Computed values

ordered WSe1.5Te0.5 (Pmn2_1), two-dimensional (2D) nanosheet, layer count 2 | LDA (remark: doubtful) | electron affinity 3.66 eV
ordered InSe0.5S0.5 (P3m1), two-dimensional (2D) nanosheet, layer count 2 | revPBE+D3(BJ) | electron affinity 4.37 eV
Zn4S3Se (P3m1), (11-20) surface, 7.6 Å film | PBE+D3 | electron affinity 3.34 eV
ordered ZnS0.6Te0.4(100) surface (C2), d_slab = 4.5 Å | PBEsol | electron affinity 3.76 eV
AlGaTeSe, two-dimensional (2D) nanosheet | PBE (remark: doubtful) | electron affinity 3.80 eV
ordered Mg0.5Zn0.5O(001) surface (I4_1/amd), d_slab = 10.6 Å | PBE | electron affinity 3.01 eV
SrCaTi2O6(100) surface (I-42m), d_slab = 8.2 Å | r2SCAN | electron affinity 3.59 eV
indium(II) sulfide (P6_3/mmc), two-dimensional (2D) nanosheet, layer count 4 | PBE+D3(BJ) | electron affinity 4.81 eV
diamond-cubic germanium(001) surface (Fd-3m), 4.3-Å-thick slab passivated with hydrogen | RPBE | electron affinity 3.29 eV
Janus SnSSe (P3m1), two-dimensional (2D) nanosheet, layer count 4 | r2SCAN+rVV10 (remark: doubtful) | electron affinity 6.05 eV
monoclinic dilithium carbonate(001) surface, d_slab = 11.2 Å | optB88-vdW | electron affinity 1.38 eV
ordered Ga0.5Al0.5N(11-20) surface (P3m1), d_slab = 4.7 Å | HSE06@PBE | electron affinity 3.47 eV
ordered Sc0.6In0.4N(110) surface (I4/mmm), d_slab = 6.8 Å | PBEsol | electron affinity 2.95 eV
Ga4AlPAs4(100) surface (Imm2), d_slab = 8.0 Å | PBEsol+D3 (remark: doubtful: the k-points may have missed a band edge, or a crossing of bands) | electron affinity 3.98 eV
In2GaAl2As5(010) surface (Cm), d_slab = 8.3 Å | HSE06@PBE | electron affinity 3.72 eV
NaLi2Sc3N3Cl3(010) surface (Cm), d_slab = 10.0 Å | r2SCAN | electron affinity 1.94 eV